* Ni4ZnO5(001) (space group Immm, #71), film 7.3 angstroms in thickness: DFT (PBEsol) (remark: not the ground state; doubtful) surface energy 1.30 J/m2
* FrCuAs (space group C2/m), (010) surface, 8.3 Å film: r²SCAN+D3(BJ)-ATM+SOC work function 3.81 eV